First-principles data

[DFT-PBEsol] Nb3VO8 [C222, orthorhombic]: lattice parameter a = 5.588 Å, unit-cell parameter b = 8.626 Å, unit cell dimension c = 5.588 Å, ρ = 5.642 g/cm3, mean NN distance = 1.961 Å, average bond length from Nb to its 6 closest atoms = 2.022 Å